Simulation summary

compound	symmetry	case	method	mean atomic volume [A^3/atom]
Sc$_{2}$GaAlN$_{4}$	#156	biaxial ε$_{∥}$ = -3%, (0001) plane	PET-OMAD-S+D3(BJ) (machine-learned potential)	12